Calculated properties

With GGA-PBEsol, we obtain for ZnPt2Sc in P4/mmm a density of states within about 0.4 eV of the Fermi level of 0.271 states/eV per atom. Calculations on Zn3MgSTe3 in Pm with MACE-MPA-0 (machine-learned potential) yield a volume of 28.3 Å³/atom. Calculations on the Va(Pd)^{0} defect (site 3 of 4) in Pd6MoTi in Pmm2 (32-atom simulation cell) with AM05 yield a density of states within about 0.4 eV of the Fermi level of 0.709 states/eV per atom. Calculations on CdZn2Co2La4 in P2/m with r²SCAN yield a density of states within about 0.4 eV of the Fermi level of 0.823 states/eV per atom.